Computed values

* monoclinic In4Cu2Au [C2/m, no. 12], (100) surface plane, 7.1 Å thin film: HISS (remark: doubtful: the k-mesh, or the interpolation on it, may be too coarse) WF 4.11 eV